DFT results

crystal & case & theory & remark & binding energy E$_{b}$ of the oxygen 1s level with respect to the vacuum level of the surface without adsorbates (calibrated to one measured line) [eV] & O 1s CLS relative to the substrate component [eV] \\
\hline
α-cristobalite SiO$_{2}$(101) surface with 4.9 single silanol groups per nm² & surface O atom (bonded to Si, and to Sn of the adsorbate; 0.4 Å below the adsorbate-free surface's top heavy atom) beside the adsorbed product of the step O-Sn(NMe2)3* + NH3 → O-Sn(NH2)(NMe2)2* + HNMe2 (earlier: Sn(NMe2)4 binds at O-H and loses NMe2 as HNMe2), adsorbate coverage of 0.61 per nm² & PBEsol ΔSCF on r²SCAN+rVV10 geometries & its lab check passed, but had no case like this; the product may have lower forms & 536.88 & -1.06 \\